| formula | symmetry | case | method | remark | surface energy [J/m²] |
|---|---|---|---|---|---|
| Al1 S3 Y1 (100) surface | Pnma | - | r2SCAN | - | 0.70 |
| As2 Mg4 Te3 Zn2 (10-15) surface | P6_3/mmc | - | r2SCAN+rVV10 | may be polar | 0.71 |
| Cu4 Mn1 O2 (0001) surface | R-3 | - | r2SCAN | - | 0.67 |
| Cs12 F1 H11 S6 Se4 Te1 (10-1) surface | Pm | - | r2SCAN+rVV10 | - | 0.23 |
| NbPtAl | Cmcm | (001) surface | r2SCAN | - | 2.35 |
| Nb1 Pt5 Si2 (102) surface | P4/mcc | - | r2SCAN+rVV10 | - | 1.91 |
| Al2 O6 Te1 (101) surface | Pnma | - | r2SCAN | - | 1.60 |
| C1 N4 Zr5 (310) surface | I4/m | - | r2SCAN | - | 1.63 |
| C8 Hf4 Mg1 Nb6 Sn4 (001) surface | P2/m | - | r2SCAN | - | 0.74 |
| Ba5 I2 O9 Ru2 (0001) surface | R3m | - | r2SCAN+rVV10 | - | 0.12 |
| La1 N3 Zr2 (10-13) surface | P-3m1 | - | r2SCAN | - | 1.45 |
| Hf1 Sc1 Si2 (110) surface | Amm2 | - | r2SCAN | - | 1.51 |